Simulation summary

Y2Si2O7 with an amorphous structure, reaction Y-O + NH3 → Y-NH2 + H-O of one molecule with one Y-O bond, at one 2.26 Å bond picked for a low transition state and for a low product, with the attacked Y bonded to 8 O, and the leaving O to 1 Si and 2 Y at angles of 98° and 141° to the bond, with the molecule beside it, before it reacts | r²SCAN+rVV10 (remark: a learned potential made the glass; other bonds change too) | distance of the departing oxygen atom from the attacked yttrium atom 2.36 angstrom | distance from the molecule-derived N to the attacked Y site 2.41 angstrom | separation between the incoming molecule's N and the transferred H 1.03 angstrom | O···H distance (leaving atom to transferred atom) 2.34 angstrom